DFT results

formula; symmetry; system; theory; remark; ω_max(Γ) [cm-1]
CrAl4; Im-3m; -; MACE-MPA-0 (machine-learned potential); without LO-TO splitting; 359
CdHg4S4Se; R3m; -; PET-OMAD-S (machine-learned potential); without LO-TO splitting; 283
ScAl3N4; R3m; -0.75% biaxial strain in the (0001) plane; DFT-r2SCAN; without LO-TO splitting; 839
Sn6S3SeTe2; C2/m; -; PET-OMat-S (machine-learned potential); without LO-TO splitting; 163